Simulation summary

TaN in P-62m, cleavage on the (10-11) plane, ε-phase structure, cut between atomic planes 0.53 Å apart, with N outermost on both sides by r²SCAN -> areal density of broken bonds 21.5 per nm², P-wave modulus perpendicular to the plane 636 GPa
HfO2 in P42/nmc, cleavage on the (100) plane, tetragonal structure, cut between atomic planes 1.79 Å apart, with Hf and O outermost on both sides by r²SCAN -> areal density of broken bonds 21.6 per nm², P-wave modulus perpendicular to the plane 407 GPa
yttrium (Y) in #194, cleavage along the (11$\bar{2}$0) plane, cut across the 1.84 Å interlayer gap by r²SCAN (remark: a lower, probably false magnetic state was set aside) -> areal density of broken bonds 33.0 per nm², P-wave modulus perpendicular to the plane 78 GPa
niobium phosphide (NbP) in #109, cleavage along the (001) plane, structure type: NbAs, bulk layer spacing at the cut: 1.91 Å, terminations of the two faces: Nb/P by r²SCAN -> areal density of broken bonds 17.9 per nm², P-wave modulus perpendicular to the plane 281 GPa